amorphous GeSe2, one CH4 molecule, at one cell's lowest site, centred 3.61 Å from the nearest atom of the undisturbed glass, closest contact H to Se 3.09 Å, at rest | r2SCAN+rVV10 (remark: a learned potential made the glass) | largest harmonic wavenumber of the guest species with the host immobilized 3130 cm^-1 | ω_harm of the guest (2nd highest mode, fixed host) 3120 cm^-1 | guest harm. vib. freq. (3rd highest, glass fixed) 3120 cm^-1 | 4th highest harmonic frequency of the guest (host atoms fixed) 2990 cm^-1 | 5th highest harmonic frequency of the guest (host atoms fixed) 1530 cm^-1 | 6th highest harmonic frequency of the guest (host atoms fixed) 1530 cm^-1
Zr-N bond breaking at the oxidized surface of zirconium nitride (modeled by the cluster ZrF3-NHZr(OH)3) by an aqueous F⁻ etchant, plus 3 explicit H2O, etchant conc. 1 M, route beginning with attachment of the incoming group to the metal | PBE0-D3(BJ)/SMD//B3LYP-D4 (remark: this method missed its lab check; the change with temperature is unreliable; the metal has fewer neighbors than in many solids, so may react far more easily than its film; the metal may hold too few waters; ωB97M-V's barriers on metals are below measured ones; forms with a further bridge, which can be much lower, were left out) | log10 of the per-bond transition state theory rate in s⁻¹ at 80 °C in 1 M etchant 2.3
F⁻ attack on a SiH(GeH3)2-OH cluster representing SiGe with Si–O bond rupture in aqueous medium, with 3 extra explicit water molecules and 1 M etchant, via an associative route | PBE0-D3(BJ)/SMD//B3LYP-D4 (remark: this method missed its lab check; rough, as its top isn't a saddle) | effective activation Gibbs energy at 25 °C (maximum rise above the lowest preceding minimum, reactants included) 90.3 kJ/mol | log10 of the per-bond transition state theory rate in s⁻¹ at 25 °C in 1 M etchant -3.0
gallium on the hafnium site near the interface of a-HfO2 on a-InGaZn4O7, at a depth of 2.1 Å in amorphous HfO2 from interface 2, 8-fold coordinated by O | DFT-HSE06 (remark: one site in one model; this method missed its lab check) | a_iso (17O, atom with the most spin, q = +2) -47.3 MHz